According to DFT-PBEsol, interstitial B at the 1/2⟨110⟩ edge dislocation in Ag (Fm-3m) (Burgers vector 1/2⟨110⟩, line along ⟨112⟩, glide plane (111), one defect per 9.9 Å of line) has a B nearest-neighbour distance in bulk of 2.15 angstrom and a Löwdin atomic charge on B (bulk) of -1.26 e.